Computed values

r2SCAN predicts that an In atom (neighbours O at 2.11, 2.15 and 2.26 Å; H at 1.84 and 1.87 Å; nearest metal In at 3.18 Å; 1.74 Å from the defect) at an O vacancy holding two H (charge 0; as two H on metals; the missing O was bonded to 3 In and 1 Zn; nearest metals In at 1.7 Å, Zn at 2.3 Å, In at 2.4 Å, In at 2.7 Å and In at 3.6 Å) in In-Zn-O in the amorphous phase (In:Zn at. ratio 1:3) (remark: not checked against measurements; a learned potential made the glass; with the core hole its sign may differ) has an In 1s XPS binding energy shift (initial-state approximation) referenced to the mean of all In sites in the defect-free film of 0.35 eV and a ΔE<sub>B</sub>(In 1s, initial state) with respect to the same site in the defect-free cell of 0.37 eV.
PBEsol on HSE06 geometries gives Zn on the Al site adjacent to C on the O site in sapphire (aluminum oxide) (charge +2, spin 1/2, about C1 symmetry, nucleus: O with 4 Al at 1.83 to 1.98 Å, 2.53 Å from the atom with the most spin) an isotropic hyperfine parameter a for ¹⁷O of -11.7 MHz, an axial component of the ¹⁷O hyperfine tensor, (A∥ − A<sub>iso</sub>)/2 of -7.00 MHz, a ¹⁷O C<sub>Q</sub> of 2.55 MHz and a Voronoi spin population of the atom of 0.042 electrons.
r2SCAN-D4//ωB97X-D3(BJ) predicts that the gas-phase dissociative electron attachment e⁻ + Ti(GeH3)(NMe2)3 → Ti(GeH3)(NMe2)2⁻ + NMe2 (remark: not checked against measurements) has a 0 K thermochemical limit for the reaction of 2.72 eV.
PBEsol on HSE06 geometries gives a vacancy adjacent to a substitutional Sb atom in germanium-I (at the measured lattice, charge 0, spin 1/2, about Cs symmetry, nucleus: Ge with 4 Ge at 2.45 to 2.47 Å, 2.47 Å from the atom with the most spin) (remark: another electronic state than HSE06's; the isotropic part lacks core polarization) an isotropic component of the germanium-73 hyperfine tensor of 0.09 MHz and an anisotropic ⁷³Ge hyperfine coupling constant b (A∥ = a + 2b) of -0.42 MHz.
RPBE on rescaled rev-vdW-DF2 geometries predicts that outward diffusive transport of boron at the stepped (10-15)-oriented Ru surface (1.0 × 10¹⁴ B atoms/cm², migration from the most favorable site 2.15–4.3 Å deep to the most favorable one no deeper than 2.15 Å) (remark: not checked against measurements; not the effective barrier, as the route passes a lower minimum that would trap the atom) has a transition-state energy relative to the initial state, excluding zero-point energy of 1.53 eV.
HISS gives O vacancy close to the GaN(0001)/Al<sub>2</sub>SiO<sub>5</sub> interface (1.1 Å into the amorphous Al2SiO5 from interface 2, the N face, (000-1), of GaN against Al2SiO5, at a site bonded to 2 Al + 1 Si, Fermi level at the VBM of GaN, against O2 molecules) (remark: one site in one model; a lower structure may be missing; not checked against measurements) a formation energy, charge state +2 of 0.28 eV.
r2SCAN gives S in an interstitial position in tetragonal NbAl<sub>3</sub> (niobium trialuminide) (I4/mmm) (P_H<sub>2</sub>S = P_H<sub>2</sub> = 1 bar, solid solution only, compounds not considered) (remark: not checked against measurements) a base-10 logarithm of the solid solubility of sulfur at 100 °C in atoms per matrix atom of -57.7, a base-10 logarithm of the solid solubility of sulfur at 400 °C in atoms per matrix atom of -33.3 and a base-10 logarithm of the solid solubility of sulfur at 800 °C in atoms per matrix atom of -21.8.
PBEsol ΔSCF on r2SCAN+rVV10 geometries gives a Cl atom (in C6H18Cl2GeSbSi2; bonded to Ge; accepting an H bond from O; one of 2 alike) of the adsorbed product of the step O-GeCl3* + Sb(SiMe3)3 → O-GeCl2(Sb(SiMe3)2)* + SiMe3Cl (earlier: GeCl4 binds at O-H and loses Cl as HCl) on silanol-terminated SiO<sub>2</sub> (α-cristobalite, (101) face) with 4.9 single ≡Si–OH sites per nm² (at a coverage of 0.61/nm²) (remark: its lab check passed, but had no case like this; the product may have lower forms; less sure, as electrons probably drifted into a level that the hole pulls down) a Cl 2p3/2 binding energy (referenced to the vacuum level of the adsorbate-free surface, calibrated to one measured line) of 205.20 eV.
ωB97M-V//ωB97X-D3(BJ) gives the gas-phase ligand exchange Rh(hfac)(CO)2 + SiH2I2 → RhI(CO)2 + SiH2IOC(CF3)(CHC(CF3)(O)) (hfac: hexafluoroacetylacetonate) an Eckart tunneling correction factor for the highest transition state at 100 °C of 1, an Eckart tunneling correction factor for the highest transition state at 200 °C of 1, an Eckart tunneling correction factor for the highest transition state at 300 °C of 1 and an Eckart tunneling correction factor for the highest transition state at 400 °C of 1.
r2SCAN+rVV10 gives the removal of one surface atom as Si(g) on initially clean Si(100)-p(2×2) with buckled dimers after adsorption of 13.5 S atoms per nm² (periodic surface cell, 1.18 nm² in area) (remark: not checked against measurements; a rebuilt layer, which a real surface needn't reach; an upper bound) a minimum removal energy over the sites sampled, any ligands coming from the surface of 7.67 eV.
r2SCAN predicts that an O atom (bonded to 2 In and 1 Ga; 1.71 Å from the defect) at an O vacancy (charge +2; the missing O was bonded to 2 In and 2 Ga; nearest metals Ga at 2.1 Å, In at 2.3 Å, Ga at 2.4 Å, In at 2.7 Å and Ga at 3.3 Å) in amorphous In-Ga-Zn oxide (In:Ga:Zn = 2:3:1) (remark: not checked against measurements; a learned potential made the glass; without the cell's charged background, about 0.2 eV higher per unit of positive charge; with the core hole its sign may differ) has an O 1s XPS binding energy shift (initial-state approximation) referenced to the mean of all O sites in the defect-free film of 0.47 eV and a ΔE<sub>B</sub>(O 1s, initial state) with respect to the same site in the defect-free cell of 0.44 eV.
r2SCAN gives a Ga atom (bonded to 4 O; 3.60 Å from the defect) at an O vacancy holding two H (charge 0; as two H on metals; the missing O was bonded to 3 Ga; nearest metals Ga at 1.8 Å, Ga at 2.1 Å, Ga at 2.2 Å, Zn at 3.4 Å and Ga at 3.5 Å) in Ga-Zn-O in the amorphous phase (Ga:Zn at. ratio 2:1) (remark: such values missed their lab check; a learned potential made the glass) a ⁷¹Ga quadrupole coupling constant (C_Q) of 20.8 MHz and an electric field gradient asymmetry parameter of 0.48.